Computed values

According to HSE06 hybrid DFT, a (10-10)-oriented Ti2Ge surface [P-62m] (11.9 Å film) (remark: doubtful: it includes the strain energy of another functional's geometry) has a surface formation energy of 2.38 J m⁻².

At the HSE06 hybrid DFT level, the (11-20) surface of SrNiSi2 [R3m] (3.9 Å film) (remark: doubtful: it includes the strain energy of another functional's geometry) shows a surface formation energy of 0.97 J m⁻².

At the r²SCAN+rVV10 level, the (100) surface of CaPbO3 [Pnma] (8.9 Å film) shows a surface formation energy of 1.32 J m⁻².

According to PET-OMAD-S (machine-learned potential), a (110)-oriented GeTe2 surface [I-42d] (12.4 Å film) has a surface formation energy of 0.33 J m⁻².